DFT results

PBEsol + harmonic transition-state theory on rescaled r2SCAN geometries and vibrations run on molybdenum monocarbide (MoC) (P-6m2), interstitial H (H_i) diffusion, no tunneling, in the fastest direction, along [001], under 1 bar of H2, as if the solution stayed dilute and no compound formed (remark: not checked against measurements; the barrier along one axis is at rougher settings; one hop wasn't confirmed by a DFT saddle, so a barrier may be higher) finished: log10 permeability in atoms/(m·s) at 100 °C = 8.6, log10 permeability in atoms/(m·s) at 400 °C = 13.5, log10 permeability in atoms/(m·s) at 800 °C = 15.8
r2SCAN + harmonic transition-state theory run on tantalum (Ta) (Im-3m), interstitial Cl (Cl_i) diffusion, under 1 bar each of HCl and H2, as if the solution stayed dilute and no compound formed (remark: not checked against measurements) finished: log10 permeability in atoms/(m·s) at 100 °C = -30.8, log10 permeability in atoms/(m·s) at 400 °C = -9.5, log10 permeability in atoms/(m·s) at 800 °C = 0.4
PBEsol + harmonic transition-state theory on rescaled r2SCAN geometries and vibrations run on rhodium (Rh) (Fm-3m), interstitial P (P_i) diffusion, under 1 bar of P2, as if the solution stayed dilute and no compound formed (remark: not checked against measurements; the small cell strains the saddle, raising its energy) finished: log10 permeability in atoms/(m·s) at 100 °C = -10.9, log10 permeability in atoms/(m·s) at 400 °C = 1.8, log10 permeability in atoms/(m·s) at 800 °C = 7.7
PBEsol + harmonic transition-state theory on rescaled r2SCAN geometries and vibrations run on trinickel silicide (Ni3Si) (Pm-3m), interstitial F (F_i) diffusion, under 1 bar each of HF and H2, as if the solution stayed dilute and no compound formed (remark: not checked against measurements) finished: log10 permeability in atoms/(m·s) at 100 °C = -58.1, log10 permeability in atoms/(m·s) at 400 °C = -24.0, log10 permeability in atoms/(m·s) at 800 °C = -8.1
RPBE + harmonic transition-state theory on rescaled r2SCAN geometries and vibrations run on Al (Fm-3m), H migration by the interstitial mechanism, no tunneling, under 1 bar of H2, as if the solution stayed dilute and no compound formed (remark: the same calculation in r2SCAN missed its lab check on activation energies) finished: log10 permeability in atoms/(m·s) at 100 °C = 4.6, log10 permeability in atoms/(m·s) at 400 °C = 11.2, log10 permeability in atoms/(m·s) at 800 °C = 14.3
RPBE + harmonic transition-state theory on rescaled r2SCAN geometries and vibrations run on copper (Cu) (Fm-3m), interstitial B (B_i) diffusion, under 1 bar each of B2H6 and H2, as if the solution stayed dilute and no compound formed (remark: the same calculation in r2SCAN missed its lab check on diffusivities) finished: log10 permeability in atoms/(m·s) at 100 °C = -4.4, log10 permeability in atoms/(m·s) at 400 °C = 10.2, log10 permeability in atoms/(m·s) at 800 °C = 17.1
RPBE + harmonic transition-state theory on rescaled r2SCAN geometries and vibrations run on copper dialuminide (CuAl2) (I4/mcm), interstitial F (F_i) diffusion, in the fastest direction, along [001], under 1 bar each of HF and H2, as if the solution stayed dilute and no compound formed (remark: not checked against measurements) finished: log10 permeability in atoms/(m·s) at 100 °C = 14.0, log10 permeability in atoms/(m·s) at 400 °C = 15.7, log10 permeability in atoms/(m·s) at 800 °C = 16.6
PBEsol + harmonic transition-state theory on rescaled r2SCAN geometries and vibrations run on Ru (P63/mmc), Br migration by the interstitial mechanism, in the fastest direction, within the (001) plane, under 1 bar of Br2, as if the solution stayed dilute and no compound formed (remark: not checked against measurements; the small cell strains the interstitial, raising its energy; the small cell strains the saddle, raising its energy) finished: log10 permeability in atoms/(m·s) at 100 °C = -118.1, log10 permeability in atoms/(m·s) at 400 °C = -57.8, log10 permeability in atoms/(m·s) at 800 °C = -29.8
r2SCAN + harmonic transition-state theory run on cobalt aluminide (CoAl) (Pm-3m), interstitial F (F_i) diffusion, under 1 bar each of HF and H2, as if the solution stayed dilute and no compound formed (remark: not checked against measurements; run without spin, though r2SCAN would give the crystal moments) finished: log10 permeability in atoms/(m·s) at 100 °C = -41.9, log10 permeability in atoms/(m·s) at 400 °C = -15.2, log10 permeability in atoms/(m·s) at 800 °C = -2.8
RPBE + harmonic transition-state theory on rescaled r2SCAN geometries and vibrations run on nickel monoaluminide (NiAl) (Pm-3m), interstitial P (P_i) diffusion, under 1 bar of P2, as if the solution stayed dilute and no compound formed (remark: not checked against measurements) finished: log10 permeability in atoms/(m·s) at 100 °C = -26.6, log10 permeability in atoms/(m·s) at 400 °C = -6.8, log10 permeability in atoms/(m·s) at 800 °C = 2.3
r2SCAN+rVV10 + harmonic transition-state theory on rescaled r2SCAN geometries and vibrations run on titanium trialuminide (TiAl3) (I4/mmm), interstitial B (B_i) diffusion, in the fastest direction, within the (001) plane, under 1 bar each of B2H6 and H2, as if the solution stayed dilute and no compound formed (remark: not checked against measurements; beyond the dilute limit, so only a formal value) finished: log10 permeability in atoms/(m·s) at 400 °C = 11.1, log10 permeability in atoms/(m·s) at 800 °C = 17.4
r2SCAN + harmonic transition-state theory run on platinum dialuminide (PtAl2) (Fm-3m), interstitial Cl (Cl_i) diffusion, under 1 bar of Cl2, as if the solution stayed dilute and no compound formed (remark: not checked against measurements; a lower, broken-up form of the interstitial isn't counted; an unconverged hop may be higher; the barrier differs much at the rougher settings that chose the path) finished: log10 permeability in atoms/(m·s) at 100 °C = -17.9, log10 permeability in atoms/(m·s) at 400 °C = -1.7, log10 permeability in atoms/(m·s) at 800 °C = 5.8